Within TASK, an As vacancy with added NH near the interface of Al2O3 on cation-terminated In0.5Ga0.5As(001) (2.0 Å into In₀.₅Ga₀.₅As from interface 1 (cation-terminated top (001) face of In₀.₅Ga₀.₅As, in contact with Al₂O₃)) (remark: one site in one model; one charge is only metastable; the same calculation in HSE06 missed its lab check) is found to have a transition level above valence band of In0.5Ga0.5As (+1/0) of 1.20 eV and a transition level above valence band of In0.5Ga0.5As (+1/-1) of 0.89 eV.